## Cs2KVBr6 (Fm-3m)
DFT (LDA) results
net spin moment: 0.20 μB per atom

## monoclinic CdMnMg$_2$SeTe$_3$ (Pm), lattice fixed to that of Mg$_2$CdHgSeTe$_3$
r²SCANh results
net spin moment: 0.62 μB per atom